Computed values

Within r2SCAN, La2MnCoSi6 (Amm2) is found to have an average nearest-neighbor distance around Co (CN = 5) of 2.291 Å.